## Am₂Pd₂Zn [Immm]
r²SCAN results
resistivity × MFP, worst axis: 23.5 ×10⁻¹⁶ Ω m²
spin polarization P of the electric current: -48 %

## ScNi₂B₂C [I4/mmm]
r²SCAN results
resistivity × MFP, worst axis: 10.2 ×10⁻¹⁶ Ω m²

## Ti₃W₃B₄ [Amm2]
r²SCAN results
resistivity × MFP, worst axis: 25.0 ×10⁻¹⁶ Ω m²

## YPt2ZnAl [I-4m2]
r²SCAN results
resistivity × MFP, worst axis: 16.3 ×10⁻¹⁶ Ω m²

## Y₆S₅ [C2/m]
r²SCAN results
resistivity × MFP, worst axis: 31.1 ×10⁻¹⁶ Ω m²

## W₅Ir₆Pt [Immm]
r²SCAN results
resistivity × MFP, worst axis: 21.6 ×10⁻¹⁶ Ω m²

## Pd₈SnBi₂ [C2/m]
r²SCAN results
resistivity × MFP, worst axis: 18.1 ×10⁻¹⁶ Ω m²

## V₄MoSb₄ [I4/m]
r²SCAN results
resistivity × MFP, worst axis: 41.8 ×10⁻¹⁶ Ω m²